Simulation summary

CCSD(T)//ωB97X-D3(BJ) predicts that the gas-phase dissociative electron attachment e⁻ + GaH2Ph → GaHPh + H⁻ (remark: not checked against measurements) has a 0 K thermochemical limit for the reaction of 2.77 eV.
CCSD(T)//ωB97X-D3(BJ) predicts that the GaHBr + Br⁻ channel of DEA to gaseous GaHBr2 (remark: not checked against measurements) has a 0 K thermochemical limit for the reaction of 0.48 eV.
CCSD(T)//ωB97X-D3(BJ) predicts that the gas-phase dissociative electron attachment e⁻ + AlF3(NCMe) → AlF2(NCMe)⁻ (as loosely held pieces) + F (NCMe: acetonitrile) (remark: not checked against measurements) has a 0 K thermochemical limit for the reaction of 5.47 eV.
PBE0-D3(BJ)//ωB97X-D3(BJ) gives the gas-phase dissociative electron attachment e⁻ + ZnCl(NEt2) → ZnCl⁻ + NEt2 (remark: not checked against measurements) a 0 K thermochemical limit for the reaction of 0.76 eV.
PBE0-D3(BJ)//ωB97X-D3(BJ) predicts that the gas-phase dissociative ionization e⁻ + AsH2(NHMe) → AsH(NHMe) + H⁺ + 2 e⁻ (remark: not checked against measurements) has a 0 K thermochemical limit for the reaction of 16.42 eV.
PBE0-D3(BJ)//ωB97X-D3(BJ) predicts that the reaction Fe(C4H6)(CO)2(g) + e⁻ → Fe(C4H6)(CO)⁻(g) + CO(g) (ligand: butadiene) (remark: not checked against measurements; a ground state's spin is unsure) has a 0 K thermochemical limit for the reaction of 0.33 eV.
ωB97M-V//ωB97X-D3(BJ) predicts that the gas-phase dissociative electron attachment e⁻ + HfCl3(NEt2) → HfCl3 + NEt2⁻ (remark: not checked against measurements) has a 0 K thermochemical limit for the reaction of 3.56 eV.
r2SCAN-D4//ωB97X-D3(BJ) gives e + TeF2 → F + TeF+ + 2e (dissociative ionization, gas phase) (remark: not checked against measurements) a 0 K thermochemical limit for the reaction of 12.76 eV.
B2GP-PLYP-D3(BJ)//ωB97X-D3(BJ) predicts that the gas-phase dissociative electron attachment e⁻ + PhEt → CH2Ph⁻ + CH3 (parent molecule: ethylbenzene) (remark: not checked against measurements) has a 0 K thermochemical limit for the reaction of 2.38 eV.
r2SCAN-D4//ωB97X-D3(BJ) gives the gas-phase dissociative ionization e⁻ + Ru(acac)2 → Ru(acac) + acac⁺ (rearranged) + 2 e⁻ (acac: acetylacetonato) (remark: not checked against measurements; a ground state's spin is unsure) a 0 K thermochemical limit for the reaction of 13.17 eV.
r2SCAN-D4//ωB97X-D3(BJ) gives the gas-phase ion-pair formation e⁻ + SiF(OMe)2 → SiF(OMe)⁻ + OCH3⁺ (rearranged) + e⁻ (remark: not checked against measurements) a 0 K thermochemical limit for the reaction of 10.16 eV.
PBE0-D3(BJ)//ωB97X-D3(BJ) predicts that the gas-phase dissociative electron attachment e⁻ + AsH2Me → AsHMe⁻ + H (remark: not checked against measurements) has a 0 K thermochemical limit for the reaction of 2.16 eV.
CCSD(T)//ωB97X-D3(BJ) gives the gas-phase dissociative ionization e⁻ + ZnEt(OH) → ZnEt + OH⁺ + 2 e⁻ (remark: not checked against measurements) a 0 K thermochemical limit for the reaction of 17.37 eV.
B2GP-PLYP-D3(BJ)//ωB97X-D3(BJ) predicts that the electron-induced heterolytic cleavage WOCl4 → WOCl3⁺ + Cl⁻ in the gas phase (remark: not checked against measurements) has a 0 K thermochemical limit for the reaction of 7.36 eV.
ωB97M-V//ωB97X-D3(BJ) gives the gas-phase ion-pair formation e⁻ + SnH3(vinyl) → SnH2(vinyl)⁺ + H⁻ + e⁻ (remark: not checked against measurements) a 0 K thermochemical limit for the reaction of 9.39 eV.
CCSD(T)//ωB97X-D3(BJ) gives the gas-phase dissociative ionization e⁻ + Se(iPr)2 → Se(iPr) + iPr⁺ + 2 e⁻ (remark: not checked against measurements) a 0 K thermochemical limit for the reaction of 10.01 eV.
PBE0-D3(BJ)//ωB97X-D3(BJ) predicts that the gas-phase ion-pair formation e⁻ + GeCl3(StBu) → GeCl3⁻ + StBu⁺ (rearranged) + e⁻ (remark: not checked against measurements) has a 0 K thermochemical limit for the reaction of 5.59 eV.
CCSD(T)//ωB97X-D3(BJ) predicts that the ClF4 + F⁺ + 2e⁻ channel in the electron ionization of gas-phase ClF5 (remark: not checked against measurements) has a 0 K thermochemical limit for the reaction of 19.08 eV.
CCSD(T)//ωB97X-D3(BJ) gives the ionizing electron–RuBr(CO)2 collision producing RuBr(CO) + CO⁺ + 2e in the gas phase (remark: not checked against measurements; a ground state's spin is unsure) a 0 K thermochemical limit for the reaction of 16.09 eV.
ωB97M-V//ωB97X-D3(BJ) predicts that the OH + Cl⁺ + 2e⁻ channel in the electron ionization of gas-phase HOCl (remark: not checked against measurements) has a 0 K thermochemical limit for the reaction of 15.36 eV.
r2SCAN-D4//ωB97X-D3(BJ) predicts that the gas-phase dissociative electron attachment e⁻ + In(C5Me5)Me2 → In(C5Me5)Me⁻ (rearranged) + CH3 (remark: not checked against measurements; a structure keeps a stray imaginary mode) has a 0 K thermochemical limit for the reaction of 0.61 eV.
B2GP-PLYP-D3(BJ)//ωB97X-D3(BJ) gives the dissociative attachment process e + CH2BrI → I + CH2Br⁻ in the gas phase (remark: not checked against measurements) a 0 K thermochemical limit for the reaction of 1.30 eV.
r2SCAN-D4//ωB97X-D3(BJ) gives the gas-phase dissociative electron attachment e⁻ + CrOCl → CrCl + O⁻ (remark: not checked against measurements) a 0 K thermochemical limit for the reaction of 3.74 eV.
ωB97M-V//ωB97X-D3(BJ) predicts that the Ga(NH2)2 + Cl⁻ channel of DEA to gaseous GaCl(NH2)2 (remark: not checked against measurements) has a 0 K thermochemical limit for the reaction of 0.99 eV.